Ni2NbTa3(331) surface [#227], spin-restricted
functional: r²SCAN
surface energy: 2.51 J/m²

Bi2NiSm5 [#55]
functional: r²SCAN
remark: 4f moments left out; the magnetic order is undecided
magnetic moment: 0.00 μB per atom

Sc4BiTe3 [#139]
functional: r2SCAN+rVV10
magnetic moment: 0.00 μB per atom

TlCa4Ti2Ta3O16 [P21/c]
functional: r²SCAN
density: 6.24 g/cm³
energy above competing phases: 17 meV/atom
cohesive energy: 6.62 eV/atom

La3Ga14Pb2 [I4/mmm]
functional: r²SCAN
bulk modulus: 45 GPa

Rb4Nb9O16 [Fmm2], (100) surface
functional: r²SCAN
surface energy: 0.16 J/m²

InCdAsTe [#31], neutral Cd vacancy (V_Cd), Cd-rich
functional: r²SCAN
formation energy: 2.50 eV

Mn2Fe3Sb4 [P42/m]
functional: r²SCAN
lead of parallel spins over the best other order: 58 meV per magnetic atom

Co3Ta2Si(11-20) surface [#194]
functional: r²SCAN
work function: 4.40 eV

cesium orthotitanate [#82]
functional: r²SCAN
formation energy: -2.17 eV per atom

CuVO3 [P-1]
functional: r2SCAN+U
shear modulus: 28 GPa
Young's modulus: 75 GPa

ZrGa3LaCa2Si2O14(100) surface [#5], against: SiC
functional: r²SCAN
semilocal ionisation energy: 7.50 eV
semilocal electron affinity: 2.68 eV

CuPd6Fe [#225]
functional: r²SCAN
magnetic moment: 0.66 μB per atom

W2HgSe2S2 [#194]
functional: r²SCAN
magnetic moment: 0.00 μB per atom

SnPbHf5B8 [#156]
functional: PBEsol, for its lowest face
surface energy: 0.42 J/m²
work function: 4.61 eV

Co2Fe8Ge [#12]
functional: r²SCAN
magnetic moment: 2.27 μB per atom

Al2InScO6 [#11]
functional: r²SCAN
volume: 9.5 Å³ per atom

NaSbSe2(110) surface [#15]
functional: r2SCAN+rVV10
ionization energy: 4.26 eV

GeTeS [P21/c]
functional: r2SCAN+rVV10
density: 4.32 g/cm³
energy above competing phases: 42 meV/atom
cohesive energy: 3.39 eV/atom
experimental value: GeTeS (α): density 5.1 g/cm³

SbB3O6 [Pa-3]
functional: r²SCAN
shear modulus: 4 GPa
Young's modulus: 11 GPa

GeWO5(001) surface [#85]
functional: r2SCAN+U+rVV10
ionization energy: 9.15 eV

PbVO4H [#2]
functional: r2SCAN+rVV10
energy above competing phases: 28 meV/atom

KBa8Cu8P8 [P2/m]
functional: r2SCAN+rVV10
exfoliation energy: 41.6 meV/Å²
exfoliation energy without the dispersion term: 34.9 meV/Å²

Ni3B4(010) surface [#71], spin-restricted
functional: GGA-PBEsol
work function: 5.31 eV

GaAg5Pt3 [#164]
functional: r²SCAN
volume: 16.9 Å³ per atom

BiSm2Sb [#166]
functional: r²SCAN
remark: 4f moments left out
magnetic moment: 0.00 μB per atom

La2ZnRhO6 [P21/c]
functional: r²SCAN
remark: the magnetic order is undecided
magnetic moment: 0.10 μB per atom

Bi2K6O(11-1) surface [#15]
functional: r2SCAN+rVV10
surface energy: 0.34 J/m²

Na2HI [#63]
functional: r2SCAN+rVV10
density: 3.01 g/cm³
energy above competing phases: 44 meV/atom
cohesive energy: 2.36 eV/atom

AlGaRu [#129]
functional: r²SCAN
formation energy: -0.56 eV per atom

Al17ReWZr35C18 [#156]
functional: r²SCAN
computed band gap: 0.00 eV

MoLi4O5 [#2]
functional: r2SCAN+U
density: 3.85 g/cm³
energy above competing phases: 11 meV/atom